KAlMo2O8 (space group P-3m1) by DFT-r2SCAN -> ε∞ (r2SCAN) 2.95
KSiHS (space group P21/m) by r2SCAN+rVV10 -> bulk elastic modulus 26 GPa